PbCdSn$_{2}$Sb$_{4}$ (lead cadmium tin antimonide) [I-4, tetragonal], ε$_{biax}$ = +1.6% in the (001) plane, all other strains zero
functional: r²SCAN
mean NN distance: 2.908 Å
shortest bond length from Cd to its first coordination sphere: 2.914 Å
longest Cd–neighbour distance in the first coordination sphere: 2.914 Å